r2SCAN+rVV10 gives ordered TaTe1.5Se0.5 (P-6m2, #187) an elastic constant (C11) of 126 GPa, an elastic constant (C12) of 34.5 GPa, an elastic constant (C13) of 9.6 GPa, an elastic constant (C33) of 46.3 GPa and an elastic constant (C44) of 12.1 GPa.
r2SCAN meta-GGA predicts that 2H-copper(I) aluminate has an elastic constant (C11) of 319 GPa, an elastic constant (C12) of 81.4 GPa, an elastic constant (C13) of 90.9 GPa, an elastic constant (C33) of 599 GPa and an elastic constant (C44) of 41.8 GPa.
r2SCAN meta-GGA gives BRu6Zr2 (Fm-3m, #225) an elastic constant (C11) of 357 GPa, an elastic constant (C12) of 197 GPa and an elastic constant (C44) of 127 GPa.
r2SCAN+rVV10 predicts that C12H12N4NiO4 (Fddd) has an elastic constant (C11) of 65.0 GPa, an elastic constant (C12) of 14.8 GPa, an elastic constant (C13) of 11.1 GPa, an elastic constant (C22) of 30.6 GPa, an elastic constant (C23) of 18.9 GPa and an elastic constant (C33) of 36.0 GPa.
r2SCAN+rVV10 predicts that CaMgTe2 (R-3m, #166) has an elastic constant (C11) of 81.9 GPa, an elastic constant (C12) of 27.3 GPa, an elastic constant (C13) of 28.9 GPa, an elastic constant (C33) of 82.5 GPa, an elastic constant (C44) of 30.9 GPa and an elastic constant (C14) of 2.9 GPa.
r2SCAN meta-GGA predicts that B2Ni7Sr3 (R-3m, #166) has an elastic constant (C11) of 165 GPa, an elastic constant (C12) of 59.8 GPa, an elastic constant (C13) of 61.3 GPa, an elastic constant (C33) of 173 GPa, an elastic constant (C44) of 37.7 GPa and an elastic constant (C14) of 5.6 GPa.
r2SCAN+rVV10 predicts that Cl6K2Pu (P-1, #2) has an elastic constant (C45) of 0.1 GPa, an elastic constant (C46) of 0.0 GPa and an elastic constant (C56) of -0.3 GPa.
r2SCAN+rVV10 predicts that C6H6N4S2 (P21/c) has an elastic constant (C44) of 22.4 GPa, an elastic constant (C55) of 12.0 GPa, an elastic constant (C66) of 11.6 GPa, an elastic constant (C15) of -4.2 GPa, an elastic constant (C25) of 2.4 GPa and an elastic constant (C35) of -6.7 GPa.
r2SCAN meta-GGA gives In7GeIrO8 (F-43m) an elastic constant (C11) of 240 GPa, an elastic constant (C12) of 80.3 GPa and an elastic constant (C44) of 39.2 GPa.
r2SCAN+rVV10 gives AsLaSe (P2_1/m, #11) an elastic constant (C11) of 123 GPa, an elastic constant (C12) of 49.9 GPa, an elastic constant (C13) of 45.1 GPa, an elastic constant (C22) of 140 GPa, an elastic constant (C23) of 38.4 GPa and an elastic constant (C33) of 121 GPa.
r2SCAN meta-GGA predicts that Ni7Zr2 (C2/m, #12) has an elastic constant (C11) of 327 GPa, an elastic constant (C12) of 153 GPa, an elastic constant (C13) of 117 GPa, an elastic constant (C22) of 318 GPa, an elastic constant (C23) of 124 GPa and an elastic constant (C33) of 344 GPa.
r2SCAN+rVV10 gives Cl2NbSe2 (P-1, #2) an elastic constant (C24) of 0.2 GPa, an elastic constant (C25) of 2.6 GPa, an elastic constant (C26) of 0.2 GPa, an elastic constant (C34) of -2.2 GPa, an elastic constant (C35) of -1.2 GPa and an elastic constant (C36) of 0.6 GPa.